DFT results

## InGaZnO4 in the amorphous phase, In atom (bonded to 6 O; 2.83 Å from the defect) at interstitial H (charge -1; as a hydroxyl; nearest metals Ga at 2.4 Å, Zn at 2.6 Å, In at 2.8 Å, Ga at 3.1 Å and Zn at 3.3 Å)
LAK on r2SCAN geometries results
remark: such values missed their lab check, which had only other elements; a learned potential made the glass; metals trap two of the electrons, and in HSE06 such forms are almost never as stable as charge +1; includes a lasting rearrangement of the glass
QCC C_Q for In-115: -289 MHz

## amorphous In-Ga-Zn oxide (In:Ga:Zn = 2:1:2), In atom (bonded to 5 O; to 6 O without the defect; 2.45 Å from the defect) at an O vacancy (charge 0; the missing O was bonded to 2 In and 2 Zn; nearest metals Zn at 1.8 Å, In at 1.9 Å, Zn at 2.2 Å, In at 2.5 Å and In at 2.9 Å)
r2SCAN results
remark: such values missed their lab check, which had only other elements; a learned potential made the glass; it may ionize in a larger cell
QCC C_Q for In-115: 273 MHz
quadrupolar asymmetry parameter ηQ: 0.42

## amorphous In-Zn-O with In:Zn = 5:1, In atom (neighbours O at 2.01, 2.14, 2.19 and 2.25 Å; H at 1.83 Å; nearest metal In at 3.22 Å; 1.83 Å from the defect) at an O vacancy holding one H (charge +1; as H on metal; the missing O was bonded to 3 In and 1 Zn; nearest metals In at 2.0 Å, Zn at 2.5 Å, In at 2.6 Å, In at 2.8 Å and In at 3.0 Å)
r2SCAN results
remark: such values missed their lab check, which had only other elements; a learned potential made the glass; the sign means little, as η is near 1
QCC C_Q for In-115: 193 MHz
quadrupolar asymmetry parameter ηQ: 0.94

## amorphous In-Ga-Zn oxide (In:Ga:Zn = 5:1:6), In atom (bonded to 6 O; to 5 O without the defect; 3.07 Å from the defect) at interstitial H (charge -1; as a hydroxyl; nearest metals Zn at 2.1 Å, In at 2.4 Å, Zn at 2.5 Å, Zn at 2.6 Å and Zn at 2.9 Å)
HSE06 on r2SCAN geometries results
remark: such values missed their lab check, which had only other elements; a learned potential made the glass; the structure isn't a minimum in HSE06; it may ionize in a larger cell; metals trap two of the electrons, and in HSE06 such forms are almost never as stable as charge +1; includes a lasting rearrangement of the glass
QCC C_Q for In-115: 114 MHz